Calculated properties

Within vdW-DF3-opt2, GaMo4S8 in F-43m is found to have a spin magnetic moment of Mo of 0.15 μ_B.